Task: estimate the PET-OMat-S (machine-learned potential) result for BiHgAs (P3m1) (remark: doubtful: it relaxed to a cell whose proportions differ from the given one's by over 8%).
Answer: G_Hill 9.64 GPa, Young's modulus (Voigt–Reuss–Hill average) 25.81 GPa, elastic stiffness constant C11 49.89 GPa, elastic stiffness constant C12 18.87 GPa, elastic stiffness constant C13 18.95 GPa and elastic stiffness constant C33 32.19 GPa

Q: What does HSE give for InPtTa (F-43m)?
A: The cell volume per atom is 20.0 A^3/atom.

Task: estimate the r²SCAN result for InPd3Nb12 (Pmmm).
Answer: length of lattice vector a 5.193 Å, b 5.195 Å and c lattice constant 10.46 Å

Q: What does HISS give for a Ta_Zr center (site 2 of 2) in D024 Pt3Zr (substitution level 1/8)?
A: The DOS near E_F (about ±0.4 eV) is 0.140 states/eV per atom.